Computed values

Within DFT-r2SCAN, an O atom (bonded to 1 In, 1 Ga and 2 Zn; 3.58 Å from the defect) at interstitial H (charge -1; as H on metal; nearest metals In at 1.8 Å, Zn at 2.5 Å, Ga at 2.9 Å, In at 3.1 Å and Ga at 3.1 Å) in a-InGaZnO4 obtained at a quenching rate of 3 K ps⁻¹ (remark: not checked against measurements; a learned potential made the glass; usually not the lowest form at this charge; includes a lasting rearrangement of the glass; without the cell's charged background, about 0.2 eV higher per unit of positive charge; with the core hole its sign may differ) is found to have an initial-state O 1s binding-energy shift (relative to its element's mean in the defect-free film) of 0.20 eV and an initial-state O 1s binding-energy shift (relative to the same atom without the defect) of -0.27 eV.
Within DFT-r2SCAN, an O atom (bonded to 1 In and 3 Zn; 3.43 Å from the defect) at an O vacancy holding one H (charge -1; as H on metal; the missing O was bonded to 1 Ga and 2 Zn; nearest metals Ga at 1.6 Å, Zn at 1.7 Å, Zn at 2.3 Å, Zn at 3.1 Å and Zn at 3.2 Å) in amorphous indium gallium zinc oxide with an atomic ratio of In:Ga:Zn = 1:1:4 (remark: not checked against measurements; a learned potential made the glass; metals trap two of the electrons, and in HSE06 such forms are almost never as stable as charge +1; without the cell's charged background, about 0.2 eV higher per unit of positive charge; with the core hole its sign may differ) is found to have an initial-state O 1s binding-energy shift (relative to its element's mean in the defect-free film) of -0.60 eV and an initial-state O 1s binding-energy shift (relative to the same atom without the defect) of 0.01 eV.
An O atom (bonded to 3 Ga; 3.14 Å from the defect) at an O vacancy holding two H (charge +2; as one H on metal and a hydroxyl; the missing O was bonded to 2 In and 1 Ga; nearest metals Ga at 1.9 Å, In at 2.3 Å, In at 2.4 Å, In at 3.4 Å and Ga at 3.5 Å) in a-In-Ga-O (cation ratio In:Ga = 1:2) was studied in DFT-r2SCAN (remark: not checked against measurements; a learned potential made the glass; includes a lasting rearrangement of the glass; without the cell's charged background, about 0.2 eV higher per unit of positive charge; with the core hole its sign may differ), where its initial-state O 1s binding-energy shift (relative to its element's mean in the defect-free film) equals 0.23 eV and its initial-state O 1s binding-energy shift (relative to the same atom without the defect) equals -0.14 eV.
An O atom (bonded to 2 Ga and 1 Zn; 2.98 Å from the defect) at an O vacancy (charge 0; the missing O was bonded to 2 In and 1 Ga; nearest metals Zn at 1.5 Å, Ga at 1.8 Å, In at 2.2 Å, In at 2.4 Å and In at 3.7 Å) in amorphous indium gallium zinc oxide with an atomic ratio of In:Ga:Zn = 1:2:1 was studied in DFT-r2SCAN (remark: not checked against measurements; a learned potential made the glass; with the core hole its sign may differ), where its initial-state O 1s binding-energy shift (relative to its element's mean in the defect-free film) equals -0.16 eV and its initial-state O 1s binding-energy shift (relative to the same atom without the defect) equals 0.15 eV.
Within DFT-r2SCAN, an O atom (bonded to 3 Ga; to 1 In and 3 Ga without the defect; 2.68 Å from the defect) at interstitial H (charge -1; as a hydroxyl; nearest metals In at 2.6 Å, In at 2.7 Å, In at 2.7 Å, In at 2.7 Å and In at 2.7 Å) in amorphous indium gallium zinc oxide with an atomic ratio of In:Ga:Zn = 4:1:1 (remark: not checked against measurements; a learned potential made the glass; the structure isn't a minimum in HSE06; it may ionize in a larger cell; metals trap two of the electrons, and in HSE06 such forms are almost never as stable as charge +1; without the cell's charged background, about 0.2 eV higher per unit of positive charge; with the core hole its sign may differ) is found to have an initial-state O 1s binding-energy shift (relative to its element's mean in the defect-free film) of 0.60 eV and an initial-state O 1s binding-energy shift (relative to the same atom without the defect) of -0.20 eV.
Within DFT-r2SCAN, an O atom (bonded to 2 In and 1 Ga; 2.61 Å from the defect) at interstitial H (charge -1; as H on metal; nearest metals Ga at 1.5 Å, In at 2.0 Å, In at 2.8 Å, Ga at 3.1 Å and In at 3.5 Å) in a-In-Ga-O (cation ratio In:Ga = 1:1) (remark: not checked against measurements; a learned potential made the glass; usually not the lowest form at this charge; without the cell's charged background, about 0.2 eV higher per unit of positive charge; with the core hole its sign may differ) is found to have an initial-state O 1s binding-energy shift (relative to its element's mean in the defect-free film) of -0.07 eV and an initial-state O 1s binding-energy shift (relative to the same atom without the defect) of 0.03 eV.
Within DFT-r2SCAN, an O atom (bonded to 2 In and 2 Ga; 2.56 Å from the defect) at an O vacancy holding one H (charge -1; as H on metal; the missing O was bonded to 3 In and 1 Ga; nearest metals In at 1.9 Å, In at 2.0 Å, Ga at 2.1 Å, In at 2.7 Å and Ga at 3.7 Å) in a-In-Ga-O (cation ratio In:Ga = 3:1) (remark: not checked against measurements; a learned potential made the glass; it may ionize in a larger cell; metals trap two of the electrons, and in HSE06 such forms are almost never as stable as charge +1; without the cell's charged background, about 0.2 eV higher per unit of positive charge; with the core hole its sign may differ) is found to have an initial-state O 1s binding-energy shift (relative to its element's mean in the defect-free film) of 0.52 eV and an initial-state O 1s binding-energy shift (relative to the same atom without the defect) of 0.32 eV.
An O atom (bonded to 3 Ga; 2.77 Å from the defect) at an O vacancy with one H 3.0 Å away (charge -1; as H on metal; the missing O was bonded to 3 Ga; the metals nearest to the vacant site are Ga at 1.0 Å, Ga at 1.8 Å, Ga at 2.5 Å, Ga at 3.0 Å and Ga at 3.2 Å) in amorphous form of Ga2O3 was studied in DFT-r2SCAN (remark: not checked against measurements; a learned potential made the glass; metals trap two of the electrons; includes a lasting rearrangement of the glass; without the cell's charged background, about 0.2 eV higher per unit of positive charge; with the core hole its sign may differ), where its initial-state O 1s binding-energy shift (relative to its element's mean in the defect-free film) equals -0.44 eV and its initial-state O 1s binding-energy shift (relative to the same atom without the defect) equals -0.34 eV.
An O atom (neighbours Zn at 1.95 Å (which has 4 O), Zn at 1.96 Å (4 O), Zn at 2.17 Å (5 O), In at 2.18 Å (6 O); 3.18 Å from the defect) at an O vacancy holding one H (charge +1; as H on metal; the missing O was bonded to 4 Zn; nearest metals Zn at 1.9 Å, Zn at 2.0 Å, Zn at 2.1 Å, Zn at 3.1 Å and Zn at 3.1 Å) in amorphous In-Zn oxide (In:Zn = 1:5) was studied in DFT-r2SCAN (remark: not checked against measurements; a learned potential made the glass; without the cell's charged background, about 0.2 eV higher per unit of positive charge; with the core hole its sign may differ), where its initial-state O 1s binding-energy shift (relative to its element's mean in the defect-free film) equals -0.57 eV and its initial-state O 1s binding-energy shift (relative to the same atom without the defect) equals -0.47 eV.
Within DFT-r2SCAN, an O atom (bonded to 3 Ga; 2.81 Å from the defect) at an O vacancy holding one H (charge -1; as H on metal; the missing O was bonded to 2 Ga and 1 Zn; nearest metals Ga at 1.4 Å, Zn at 1.8 Å, Ga at 2.2 Å, Ga at 3.1 Å and Ga at 3.2 Å) in a-Ga-Zn-O (cation ratio Ga:Zn = 2:1) (remark: not checked against measurements; a learned potential made the glass; metals trap two of the electrons; without the cell's charged background, about 0.2 eV higher per unit of positive charge; with the core hole its sign may differ) is found to have an initial-state O 1s binding-energy shift (relative to its element's mean in the defect-free film) of 1.04 eV and an initial-state O 1s binding-energy shift (relative to the same atom without the defect) of 0.13 eV.
An O atom (bonded to 1 In and 3 Zn; 2.53 Å from the defect) at interstitial H (charge -1; as H on metal; nearest metals Zn at 1.6 Å, Zn at 1.7 Å, Zn at 2.0 Å, Zn at 2.6 Å and Zn at 3.4 Å) in a-In-Zn-O (cation ratio In:Zn = 1:3) was studied in DFT-r2SCAN (remark: not checked against measurements; a learned potential made the glass; usually not the lowest form at this charge; without the cell's charged background, about 0.2 eV higher per unit of positive charge; with the core hole its sign may differ), where its initial-state O 1s binding-energy shift (relative to its element's mean in the defect-free film) equals -0.26 eV and its initial-state O 1s binding-energy shift (relative to the same atom without the defect) equals -0.30 eV.
Within DFT-r2SCAN, an O atom (bonded to 1 In, 2 Ga and 1 Zn; 3.45 Å from the defect) at interstitial H (charge +1; as a hydroxyl; nearest metals Ga at 2.4 Å, In at 2.7 Å, Ga at 3.0 Å, Zn at 3.1 Å and Ga at 3.4 Å) in amorphous In-Ga-Zn oxide (In:Ga:Zn = 1:4:1) (remark: not checked against measurements; a learned potential made the glass; without the cell's charged background, about 0.2 eV higher per unit of positive charge; with the core hole its sign may differ) is found to have an initial-state O 1s binding-energy shift (relative to its element's mean in the defect-free film) of 0.03 eV and an initial-state O 1s binding-energy shift (relative to the same atom without the defect) of 0.06 eV.
An O atom (neighbours In at 2.06 Å (which has 5 O), In at 2.09 Å (6 O), In at 2.09 Å (6 O); 2.95 Å from the defect) at an O vacancy (charge 0; the missing O was bonded to 4 In; nearest metals In at 1.7 Å, In at 2.0 Å, In at 2.5 Å, In at 2.9 Å and Zn at 3.7 Å) in amorphous indium gallium zinc oxide with an atomic ratio of In:Ga:Zn = 10:1:1 was studied in DFT-r2SCAN (remark: not checked against measurements; a learned potential made the glass; with the core hole its sign may differ), where its initial-state O 1s binding-energy shift (relative to its element's mean in the defect-free film) equals -0.04 eV and its initial-state O 1s binding-energy shift (relative to the same atom without the defect) equals 0.23 eV.
Within DFT-r2SCAN, an O atom (bonded to 2 Ga and 1 Zn; 3.88 Å from the defect) at interstitial H (charge -1; as a hydroxyl; nearest metals Ga at 2.3 Å, Ga at 2.4 Å, Ga at 2.6 Å, Zn at 2.7 Å and Ga at 3.1 Å) in a-Ga-Zn-O (cation ratio Ga:Zn = 5:1) (remark: not checked against measurements; a learned potential made the glass; metals trap two of the electrons; without the cell's charged background, about 0.2 eV higher per unit of positive charge; with the core hole its sign may differ) is found to have an initial-state O 1s binding-energy shift (relative to its element's mean in the defect-free film) of -0.14 eV and an initial-state O 1s binding-energy shift (relative to the same atom without the defect) of -0.05 eV.
An O atom (bonded to 1 Ga and 3 Zn; 3.75 Å from the defect) at an O vacancy (charge 0; the missing O was bonded to 3 In; nearest metals In at 1.8 Å, In at 2.0 Å, In at 2.5 Å, Zn at 3.4 Å and Ga at 3.5 Å) in amorphous In-Ga-Zn oxide (In:Ga:Zn = 2:3:1) was studied in DFT-r2SCAN (remark: not checked against measurements; a learned potential made the glass; with the core hole its sign may differ), where its initial-state O 1s binding-energy shift (relative to its element's mean in the defect-free film) equals 0.52 eV and its initial-state O 1s binding-energy shift (relative to the same atom without the defect) equals 0.08 eV.
Interstitial H (charge +1) in amorphous indium gallium zinc oxide with an atomic ratio of In:Ga:Zn = 1:1:2 was studied in DFT-r2SCAN (remark: not checked against measurements; a learned potential made the glass; without the cell's charged background, about 0.2 eV higher per unit of positive charge; with the core hole its sign may differ; some sites include a lasting rearrangement of the glass), where its initial-state O 1s binding-energy shift (averaged over the O other than a hydroxyl's within 4 Å of the defect, relative to the same atoms without it, mean over 34 sites) equals 0.11 eV, its initial-state O 1s binding-energy shift (averaged over the O other than a hydroxyl's within 4 Å of the defect, relative to the same atoms without it, lowest of 34 sites) equals -0.09 eV and its initial-state O 1s binding-energy shift (averaged over the O other than a hydroxyl's within 4 Å of the defect, relative to the same atoms without it, highest of 34 sites) equals 0.26 eV.
Within DFT-r2SCAN, an O atom (bonded to 1 Ga and 3 Zn; 3.15 Å from the defect) at an O vacancy holding one H (charge +1; as H on metal; the missing O was bonded to 4 Zn; nearest metals Zn at 1.9 Å, Zn at 2.0 Å, Zn at 2.0 Å, Zn at 2.4 Å and Zn at 3.1 Å) in a-Ga-Zn-O (cation ratio Ga:Zn = 1:5) (remark: not checked against measurements; a learned potential made the glass; without the cell's charged background, about 0.2 eV higher per unit of positive charge; with the core hole its sign may differ) is found to have an initial-state O 1s binding-energy shift (relative to its element's mean in the defect-free film) of 0.11 eV and an initial-state O 1s binding-energy shift (relative to the same atom without the defect) of -0.11 eV.
Within DFT-r2SCAN, an O atom (bonded to 2 Ga and 2 Zn; 3.91 Å from the defect) at an O vacancy holding one H (charge -1; as H on metal; the missing O was bonded to 1 Ga and 2 Zn; nearest metals Zn at 1.3 Å, Zn at 2.0 Å, Ga at 2.7 Å, Ga at 3.2 Å and Ga at 3.4 Å) in amorphous Ga-Zn oxide (Ga:Zn = 1:2) (remark: not checked against measurements; a learned potential made the glass; metals trap two of the electrons, and in HSE06 such forms are almost never as stable as charge +1; without the cell's charged background, about 0.2 eV higher per unit of positive charge; with the core hole its sign may differ) is found to have an initial-state O 1s binding-energy shift (relative to its element's mean in the defect-free film) of -0.29 eV and an initial-state O 1s binding-energy shift (relative to the same atom without the defect) of 0.05 eV.
An O atom (bonded to 1 In, 1 Ga and 2 Zn; 3.67 Å from the defect) at an O vacancy with one H 3.1 Å away (charge -1; as H on metal; the missing O was bonded to 1 Ga and 2 Zn; the metals nearest to the vacant site are Zn at 1.6 Å, Ga at 1.6 Å, Zn at 2.2 Å, Zn at 2.6 Å and In at 3.3 Å) in amorphous indium gallium zinc oxide with an atomic ratio of In:Ga:Zn = 2:1:1 was studied in DFT-r2SCAN (remark: not checked against measurements; a learned potential made the glass; the structure isn't a minimum in HSE06; it may ionize in a larger cell; metals trap two of the electrons, and in HSE06 such forms are almost never as stable as charge +1; without the cell's charged background, about 0.2 eV higher per unit of positive charge; with the core hole its sign may differ), where its initial-state O 1s binding-energy shift (relative to its element's mean in the defect-free film) equals 0.04 eV and its initial-state O 1s binding-energy shift (relative to the same atom without the defect) equals -0.40 eV.
An O atom (bonded to 3 In and 1 Ga; 2.78 Å from the defect) at an O vacancy holding two H (charge 0; as two H on metals; the missing O was bonded to 2 In, 1 Ga and 1 Zn; nearest metals In at 2.0 Å, In at 2.2 Å, Ga at 2.3 Å, Zn at 2.8 Å and Ga at 3.3 Å) in amorphous indium gallium zinc oxide with an atomic ratio of In:Ga:Zn = 3:1:2 was studied in DFT-r2SCAN (remark: not checked against measurements; a learned potential made the glass; includes a lasting rearrangement of the glass; with the core hole its sign may differ), where its initial-state O 1s binding-energy shift (relative to its element's mean in the defect-free film) equals 0.22 eV and its initial-state O 1s binding-energy shift (relative to the same atom without the defect) equals -0.02 eV.
An O atom (bonded to 3 In and 1 Zn; 3.05 Å from the defect) at an O vacancy (charge 0; the missing O was bonded to 3 In; nearest metals In at 1.6 Å, In at 1.9 Å, In at 2.1 Å, In at 3.6 Å and In at 3.6 Å) in a-In-Zn-O (cation ratio In:Zn = 5:1) was studied in DFT-r2SCAN (remark: not checked against measurements; a learned potential made the glass; with the core hole its sign may differ), where its initial-state O 1s binding-energy shift (relative to its element's mean in the defect-free film) equals -0.16 eV and its initial-state O 1s binding-energy shift (relative to the same atom without the defect) equals 0.09 eV.
An O atom (bonded to 4 In; 3.26 Å from the defect) at interstitial H (charge +1; as a hydroxyl; nearest metals In at 2.6 Å, Ga at 2.7 Å, In at 2.7 Å, In at 2.9 Å and In at 3.0 Å) in amorphous In-Ga-Zn oxide (In:Ga:Zn = 3:1:1) was studied in DFT-r2SCAN (remark: not checked against measurements; a learned potential made the glass; without the cell's charged background, about 0.2 eV higher per unit of positive charge; with the core hole its sign may differ), where its initial-state O 1s binding-energy shift (relative to its element's mean in the defect-free film) equals 0.43 eV and its initial-state O 1s binding-energy shift (relative to the same atom without the defect) equals 0.32 eV.
Within DFT-r2SCAN, an O atom (bonded to 1 In and 2 Ga; 3.73 Å from the defect) at an O vacancy holding two H (charge +2; as one H on metal and a hydroxyl; the missing O was bonded to 3 Ga; nearest metals Ga at 1.8 Å, Ga at 2.1 Å, Ga at 2.1 Å, Ga at 3.1 Å and Ga at 3.6 Å) in amorphous In-Ga oxide (In:Ga = 1:5) (remark: not checked against measurements; a learned potential made the glass; without the cell's charged background, about 0.2 eV higher per unit of positive charge; with the core hole its sign may differ) is found to have an initial-state O 1s binding-energy shift (relative to its element's mean in the defect-free film) of 0.30 eV and an initial-state O 1s binding-energy shift (relative to the same atom without the defect) of 0.17 eV.
Within DFT-r2SCAN, an O atom (bonded to 2 Ga and 1 Zn; 3.80 Å from the defect) at interstitial H (charge +1; as a hydroxyl; nearest metals In at 2.6 Å, In at 2.6 Å, Ga at 2.6 Å, Ga at 2.7 Å and In at 3.0 Å) in amorphous indium gallium zinc oxide with an atomic ratio of In:Ga:Zn = 3:2:1 (remark: not checked against measurements; a learned potential made the glass; without the cell's charged background, about 0.2 eV higher per unit of positive charge; with the core hole its sign may differ) is found to have an initial-state O 1s binding-energy shift (relative to its element's mean in the defect-free film) of 0.23 eV and an initial-state O 1s binding-energy shift (relative to the same atom without the defect) of 0.10 eV.